DFT results

| formula | symmetry | system | theory | remark | result |
|---|---|---|---|---|---|
| iridium monosilicide | Pnma | point defect Os_Si, chemical-potential range limited by precipitation of the pure elements or by vacancies forming spontaneously, without other compounds as competing phases | optB86b-vdW on r²SCAN geometries | not checked against measurements | defect formation energy of dissolved Os, Ir-rich chemical potentials, bulk Os reference 2.36 eV; defect formation energy of dissolved Os, Si-rich chemical potentials, bulk Os reference 3.65 eV |
| Mo3Al | Pm-3n | Be on Al's site | RPBE on r²SCAN geometries | not checked against measurements | heat of solution of beryllium (references: bulk Be and bulk Al) 0.81 eV |
| NbAl3 | I4/mmm | Au on Al's site, the lowest of the inequivalent sites | optB86b-vdW on r²SCAN geometries | not checked against measurements | heat of solution of gold (references: bulk Au and bulk Al) 0.20 eV |
| NbC | Fm-3m | interstitial V | RPBE on r²SCAN geometries | not checked against measurements; the ideal crystal is unstable in this method | V defect formation energy (reference: elemental bulk V) 6.19 eV |
| TaC | Fm-3m | Ir on Ta's site | RPBE on r²SCAN geometries | not checked against measurements | heat of solution of iridium (references: bulk Ir and bulk Ta) 4.24 eV |
| trimolybdenum silicide | Pm-3n | point defect K_Mo | DFT-r2SCAN | not checked against measurements | heat of solution of potassium (references: bulk K and bulk Mo) 6.65 eV |
| HfC | Fm-3m | Si on C's site, rich limits set by the pure elements or spontaneous vacancies, ignoring other compounds | PBEsol on r²SCAN geometries | not checked against measurements | defect formation energy of dissolved Si, Hf-rich chemical potentials, bulk Si reference 1.76 eV; defect formation energy of dissolved Si, C-rich chemical potentials, bulk Si reference 2.98 eV |
| nickel disilicide | Fm-3m | point defect Mn_Si, chemical-potential range limited by precipitation of the pure elements or by vacancies forming spontaneously, without other compounds as competing phases | optB86b-vdW on r²SCAN geometries | not checked against measurements | defect formation energy of dissolved Mn, Ni-rich chemical potentials, bulk Mn reference -0.53 eV; defect formation energy of dissolved Mn, Si-rich chemical potentials, bulk Mn reference -0.04 eV |
| titanium(IV) carbide | Fm-3m | point defect Ga_C, chemical-potential range limited by precipitation of the pure elements or by vacancies forming spontaneously, without other compounds as competing phases | RPBE on r²SCAN geometries | not checked against measurements | defect formation energy of dissolved Ga, Ti-rich chemical potentials, bulk Ga reference 3.08 eV; defect formation energy of dissolved Ga, C-rich chemical potentials, bulk Ga reference 3.58 eV |
| Al atom inserted into amorphous Ru₅₀Ti₅₀ | - | relaxation started from the biggest holes in the network, averaged over sites | PBEsol on r²SCAN geometries | not checked against measurements; a learned potential made the glass | formation energy in the Al-rich limit (bulk Al reference) -0.63 eV; solution energy at the saddle point of the lowest-barrier hop, relative to bulk Al 0.72 eV |
| Ir atom inserted into amorphous Ga₂O₃ | - | q = 0, ensemble mean over amorphous models, lowest-energy site in each | r²SCAN+rVV10 on r²SCAN geometries | not checked against measurements; a learned potential made the glass; charge or spin leaves the guest in some cells | formation energy in the Ir-rich limit (bulk Ir reference) 2.88 eV; solution energy referenced to the isolated Ir atom -4.69 eV |
| OsAl | Pm-3m | point defect Brᵢ, energetically preferred site, Br with 2 Al and 4 Os neighbors, HBr as the Br source, H₂ released | r²SCAN+rVV10 on rescaled r²SCAN geometries | not checked against measurements; the small cell strains the interstitial, raising its energy | energy of solution ΔE_sol (ZPE not included) 8.69 eV; solution energy including r2SCAN zero-point energy 8.71 eV |
| tantalum(III) nitride | P-6m2 | point defect Ir_Ta, chemical-potential range limited by precipitation of the pure elements or by vacancies forming spontaneously, without other compounds as competing phases | DFT-r2SCAN | not checked against measurements; may not be converged with the cell's size | defect formation energy of dissolved Ir, Ta-rich chemical potentials, bulk Ir reference 5.08 eV; defect formation energy of dissolved Ir, N-rich chemical potentials, bulk Ir reference 2.43 eV |
| an extra Ga atom in amorphous SiO2 with one OH group to six Si | - | charge +3, Fermi level at mid-gap, mean over cells' lowest sites | r²SCAN+rVV10 on r²SCAN geometries | not checked against measurements; the glass is a bond-switching model | formation energy in the Ga-rich limit (bulk Ga reference) 5.51 eV; solution energy referenced to the isolated Ga atom 2.48 eV |
| vanadium(III) nitride | P-6m2 | point defect Clᵢ, ground-state site, kick-out geometry with Cl on the N site, Cl neighbors: 6 V and 9 N, matrix N shifted off-lattice, Cl source gas: Cl₂ | r²SCAN+rVV10 on rescaled r²SCAN geometries | not checked against measurements; the lowest interstitial has a host atom off its site, which may take a high barrier to reach; in the undisturbed crystal it would dissolve less, bind to vacancies much more strongly and perhaps move faster; the small cell strains the interstitial, raising its energy | energy of solution ΔE_sol (ZPE not included) 8.56 eV; solution energy including r2SCAN zero-point energy 8.63 eV |
| osmium | P6₃/mmc | point defect Na_Os | PBEsol on r²SCAN geometries | not checked against measurements | Na defect formation energy (reference: elemental bulk Na) 3.85 eV |